First-principles data

DFT-r2SCAN gives FeNi15Sb4 (P4/mmm) a shear modulus μ of 72 GPa and an elastic modulus (E) of 191 GPa.
DFT-r2SCAN predicts that ordered CoGa0.5Al0.5 (P4/mmm) has a shear modulus μ of 108 GPa and an elastic modulus (E) of 271 GPa.
DFT-r2SCAN predicts that CuBe35Se36 (Cm) has a shear modulus μ of 26 GPa and an elastic modulus (E) of 68 GPa.
DFT-r2SCAN gives Ti5Al2Sn (I4/mmm) a shear modulus μ of 70 GPa and an elastic modulus (E) of 174 GPa.